Computed values

Task: estimate the RPBE ΔSCF on r²SCAN+rVV10 geometries result for a surface W atom (bonded to 10 W, and to Cl of the adsorbate; level with the adsorbate-free surface's top heavy atom; one of 2 alike) beside reacted AlMe2Cl (split into C2H6Al (on W) and Cl (on W)) on bare W(110) (coverage 0.88 per nm²) (remark: its lab check passed, but had no case like this; other products may be lower).
Answer: W 4f7/2 core-electron binding energy (CEBE) from E_F on a scale anchored to one measured line 31.25 eV and ΔBE(W 4f7/2) vs. the substrate peak -0.14 eV